{"compound": "(101) tetragonal ordered Ge0.75Si0.25 surface", "space_group": "P-4m2, No. 115", "system": "top layer 2 Ge, then GeSi, from the bulk band edges", "method": "HSE", "ionization potential [eV]": 5.03}
{"compound": "B1 lead(II) selenide", "system": "Pb vacancy (V(Pb)), at the allowed chemical potentials that minimize its formation energy", "method": "r2SCAN+rVV10 with HSE06 band edges", "formation energy for E_F in the middle of the band gap [eV]": -0.10}